DFT results

a (100)-oriented Ca$_{2}$Mn$_{3}$CuGe$_{4}$ surface [P-4m2, No. 115] (top layer CaMn$_{2}$Ge$_{2}$, then CaMnCuGe$_{2}$) was studied in r2SCAN meta-GGA, where its vacuum work function equals 3.96 eV.